Simulation summary

[optB88-vdW//rev-vdW-DF2] the reaction Rh(C2H4)2(Cp)* + H* → Rh(C2H4)2* + CpH* on Rh(100) (remark: the same calculation in rev-vdW-DF2 missed its lab check; an adsorbate's ring lies on the surface, and has nearly left its metal; the path may rise further; the barrier may be far too high, as the path may not begin at the reactant's lowest pose; only an estimate, as no saddle converged): transition-state energy relative to the separately adsorbed reactants = 0.98 eV